First-principles data

PBE predicts that vacancy-ordered double perovskite PbCs2Cl6 (Fm-3m) (+2.25% uniaxial strain along [111], other dimensions held) has a me* of 0.66 m0.

HSE06 predicts that cubic TiBaO3 (Pm-3m) (at 4 GPa) has a computed smallest direct gap of 3.362 eV. In experiments on TiBaO3 (Pm-3m) at ambient pressure, the band gap is 3.41 eV (thermal gap from high-temperature equilibrium conductivity (above 600 C), conductivity minimum vs PO2).

MACE-MPA-0 (machine-learned potential) gives Mg2CaLi (P4/mmm) (+1.2% biaxial strain in the (001) plane) a strain energy of 0.591 meV per atom and a direction-averaged in-plane stress σip (positive for tension) of 0.306 GPa.

PBEsol gives CrNaO2 (C2/m) a cell volume per atom of 10.0 Å^3/atom.

PBE gives Mg2SiO4 (P63mc) a computed energy gap of 2.80 eV. Experiment gives Mg2SiO4 (forsterite, Pnma) a band gap of 8.8 eV.

HSE06@PBE predicts that NbTaLi16P8O (R3) (+1% biaxial strain in the (0001) plane) (remark: doubtful: the k-points may have missed a band edge, or a crossing of bands) has a computed energy gap of 2.50 eV.

PW91 predicts that SbNiO3 (P4mm) (remark: doubtful: it includes the strain energy of another functional's geometry) has a formation energy from the elements of -0.85 eV/atom.

r2SCAN gives Cr3P (I-42m) a density of electronic states g(E) within roughly 0.4 eV on either side of the Fermi level of 0.940 states/eV per atom.

PBE gives Ru2PbSrO6 (Amm2) (+1.6% biaxial strain in the (001) plane) a computed energy gap of 0.00 eV.

HSE06@PBE predicts that GaAlN2 (P3m1) (-0.8% biaxial strain in the (0001) plane) has a computed energy gap of 3.97 eV.

PBE+D3(BJ) predicts that CuAgS2 (P2_1/c) (+1.5% biaxial strain in the (001) plane) has a density of electronic states g(E) within roughly 0.2 eV on either side of the Fermi level of 0.394 states/eV per atom.

PBE gives ZnCd2Te3 (I-4m2) (-2% biaxial strain in the (001) plane) a strain energy of 4.101 meV per atom and a direction-averaged in-plane stress σip (positive for tension) of -0.951 GPa.